When cubic LiNa$_4$O$_{12}$Pu$_3$ (Im$\bar{3}$m) is calculated with r2SCAN, the n-type DOS effective mass is 1.1 m_e, the N$_c$ at room temperature is 2.8e+19 per cm³, the energy separation to the next conduction band of the same spin is 0.64 eV, the spin splitting between the conduction band edges is 0.43 eV, the valence-band hole effective mass is 4.9 m_e and the density of states effective mass of holes is 4.0 m_e. When orthorhombic Ga$_4$La$_3$Pd$_4$ (Immm) is calculated with r2SCAN, the intensity reflection coefficient at 450 nm is 43 %, the intensity reflection coefficient at 550 nm is 47 %, the intensity reflection coefficient at 633 nm is 55 % and the intensity reflection coefficient at 650 nm is 58 %.